DFT results

When a (100)-oriented Ga<sub>3</sub>CuBa surface in I4mm, tetragonal (4.4 Å thick) is calculated with GGA-PBEsol, the work function is 3.42 eV.
When neutral antisite strontium on the magnesium sublattice (5-fold site) in Sn<sub>4</sub>GaMg<sub>3</sub>Sr<sub>2</sub> in P-4m2, tetragonal (30-atom supercell) is calculated with HISS, the DOS near E<sub>F</sub> (about ±0.4 eV) is 0.200 states/eV per atom.
We ran Stillinger-Weber (force field) on Hg<sub>3</sub>SSe<sub>2</sub> in Cc, monoclinic and found that its bulk modulus is 57 GPa.
When Cu4Cd2SiGeSe4Te4 in P1 is calculated with HSE, the volume per atom is 25.7 A^3/atom.
When a neutral gallium vacancy in Al<sub>3</sub>GaP<sub>2</sub>As<sub>2</sub> in R3m, rhombohedral (32-atom supercell) is calculated with DFT-LDA (remark: doubtful), the net spin magnetic moment per cell is 0.132 μB and the largest local spin magnetic moment μ<sub>spin</sub> is 0.027 μB.
We ran HSE12s on Cu5Zn2Al in I4/mmm and found that its DOS near E<sub>F</sub> (about ±0.2 eV) is 0.215 states/eV per atom.
When a neutral fluorine vacancy (5-fold site) in CuRb<sub>2</sub>F<sub>5</sub> in P4/mmm, tetragonal (32-site supercell, all Δμ = 0 relative to the elemental phases) is calculated with GGA-PBEsol, the E<sub>f</sub> is 1.84 eV.
When Ti substituting for Mo in V3W3Mo in P-1 (1 in 4) is calculated with r²SCAN, the a is 5.133 Å, the unit-cell edge length b is 6.721 Å, the lattice parameter c is 6.727 Å, the average distance from the impurity site to the 8 nearest atoms is 2.703 Å and the ΔV/V (per-atom volumes) is 0.171 %.
When a (100)-oriented Ga<sub>2</sub>AgAsSe<sub>2</sub> surface in I-4m2, tetragonal (10.0 Å thick) is calculated with BLYP (remark: doubtful: it includes the strain energy of another functional's geometry), the surface formation energy is 0.25 J/m^2.
When the (110) surface of Pd4AuSn in C2/m (3.6 Å film) is calculated with GGA-PBEsol, the surface formation energy is 1.69 J/m^2.
We ran r²SCAN on a tellurium substitutional on bromine (site 3 of 6) in GaRbBr<sub>6</sub> in P1, triclinic (1 out of 18) and found that its net spin magnetic moment per cell is 1 μB and its largest local spin magnetic moment μ<sub>spin</sub> is 0.473 μB.
We ran rev-vdW-DF2 on Y₂OIBr in C2/m, No. 12 and found that its excess enthalpy over a mechanical mixture of C2/m Y<sub>2</sub>OBr<sub>2</sub> and C2/m Y<sub>2</sub>OI<sub>2</sub> is 1.416 meV/atom.
When Al<sub>3</sub>Ti<sub>10</sub>Sb<sub>3</sub> in P-62m, hexagonal is calculated with HSE, the DOS near E<sub>F</sub> (about ±0.4 eV) is 0.488 states/eV per atom.
We ran r2SCAN+SOC on MgLaSn in I4/mmm and found that its DOS near E<sub>F</sub> (about ±0.2 eV) is 0.463 states/eV per atom.
We ran GGA-PBEsol on CuGaTe<sub>2</sub> (copper gallium telluride) in P3m1, trigonal and found that its bulk modulus is 54 GPa. When CuGaTe2 (chalcopyrite, I-42d) is measured, the bulk modulus is 44 GPa.
We ran r²SCAN on In<sub>16</sub>Au<sub>2</sub>AgNi<sub>5</sub> in I222, orthorhombic and found that its volume per atom is 19.7 A^3/atom.